Simulation summary

Calculations on the LiHf2O4F(001) surface [Cmcm, orthorhombic] with DFT-r2SCAN yield a specific surface energy of 0.5 J/m2.
Calculations on Ti3Ge [P42/n, tetragonal] with DFT-r2SCAN yield a net magnetic moment μ of 0.0 Bohr magnetons per atom.
Calculations on the FeB-type MnB(210) surface with DFT-r2SCAN yield a work function of 4.9 eV.
With DFT-r2SCAN, we obtain for the LuScMg4Rh4(031) surface [Amm2, orthorhombic] a specific surface energy of 1.3 J/m2.